First-principles data

* Ga dangling bond (backed by two As and one O) with added O near the interface of Al2O3 on cation-terminated In0.5Ga0.5As(001), 0.4 Å into In0.5Ga0.5As from interface 1 (cation-terminated top (001) face of In0.5Ga0.5As, in contact with Al2O3): HSE06 (remark: one site in one model; one charge is only metastable; a lower structure may be missing; the passivant also bonds to other atoms; includes a wider rearrangement of the stack; this method missed its lab check) transition level above valence band of In0.5Ga0.5As (0/-1) -0.18 eV